Computed values

| Compound | Space group | Case | Method | Calculated lowest direct band-gap energy E_dir [eV] |
|---|---|---|---|---|
| BiZnCsF6 | #149 | -0.5% biaxial strain in the (10-10) plane | r2SCANh | 6.030 |
| InAgCd2S4 | #8 | - | SCAN0 | 2.060 |
| GaCsSe2 | #15 | at 1.5 GPa | r2SCAN50 | 6.166 |
| K6O2Se | #162 | - | GGA-PBEsol | 0.902 |